Simulation summary

Q: What does RPBE on r2SCAN geometries give for indium at the silicon position in Ti₅Si₃ (P6₃/mcm, hexagonal) (remark: not checked against measurements)?
A: The defect formation energy of dissolved In, chemical potentials fixed by bulk In and bulk Si is 2.35 eV.